Simulation summary

formula & symmetry & functional & result \\
\hline
Fe2Co4GaSi & R-3m & r²SCAN & lightness in the CIE L*a*b* color space 84; a* coordinate in CIELAB color space -9; CIE b* 5; colour coordinate C* (CIELAB) 11 \\
LaMn2Ir3 & P6/mmm & r²SCAN & Mn–Ir nearest-neighbor distance 2.56 Å; La–Mn nearest-neighbor distance 3.16 Å \\